First-principles data

## clean Ir(111) surface, surface Ir atom (bonded to 9 Ir, and to C of the adsorbate; 0.1 Å above the adsorbate-free surface's top heavy atom) beside intact adsorbed pyridine, at a coverage of 0.98/nm²
r2SCAN+rVV10 results
lower end of the Ir–Ir bond-length range: 2.70 Å
longest Ir–Ir bond: 2.77 Å
bond length between surface Ir and adsorbate C: 2.17 Å